4H-SiC:Se (P63mc, 1.56% of C sites, [Se] = 7.6×10²⁰ cm⁻³), neutral dopants in a periodic supercell, hexagonal site with 4 Si neighbours, lattice fixed at the undoped host's r2SCAN values, site symmetry m, without spin-orbit coupling
functional: DFT (r2SCAN)
remark: not checked against measurements; another form is close in energy, and other methods may prefer it; other states lie between the host-like edges
computed bandgap shift upon doping, measured between the host-like band edges: -0.033 eV

α-Ga₂O₃ (R-3c) doped with Ce on 1.56% of the Ga sites (6.5×10²⁰ cm⁻³), periodic dopants in charge state q = 0, undoped lattice parameters from r2SCAN, w/o SOC
functional: LAK on r2SCAN geometries
remark: the same calculation in HSE06 missed its lab check; dopant states pin the Fermi level, so the carrier count is an estimate
computed bandgap shift upon doping, measured between the host-like band edges: 0.084 eV